Simulation summary

Calculations on a surface Ti atom (bonded to 3 O, and to 2 F of the adsorbate; 1.0 Å above the adsorbate-free surface's top heavy atom) beside reacted SF6 (split into F4S (with no bond to the surface) and 2 × F (on Ti)) on fully oxygen-covered TiN(111), with the O adatoms extending the N sublattice and a third of them carrying H (coverage 1.08 per nm²) with RPBE ΔSCF on r2SCAN+rVV10 geometries (remark: its lab check passed, but had no case like this; an idealized termination; its calibration, in a metal, may not carry over; other products may be lower) yield a Ti 2p3/2 core-level binding energy relative to E_F (calibrated against one experimental peak) of 456.35 eV.
With r2SCAN ΔSCF on r2SCAN+rVV10 geometries, we obtain for a surface Ti atom (bonded to H and 8 Si, and to C of the adsorbate; level with the adsorbate-free surface's top heavy atom) beside reacted Pt(MeCp)Me3 (split into C3H9Pt (on Si and Ti) and C6H7 (on Ti)) on bare (001) surface of C54-TiSi2 (coverage 0.64 per nm²) (remark: its lab check passed, but had no case like this; the thin slab distorts; the surface is metastable, as it has a lower form; its calibration, in a metal, may not carry over; other products may be lower) a Ti 2p3/2 core-level binding energy relative to E_F (calibrated against one experimental peak) of 454.09 eV.